Computed values

- Ga₄NiCo₃Ge₄ (I4̄2m, No. 121): DFT-LDA (remark: not the ground state; doubtful: it includes the strain energy of another functional's geometry) enthalpy of mixing ΔH_mix from the P4/nmm end members CoGaGe and NiGaGe 5.200 meV/atom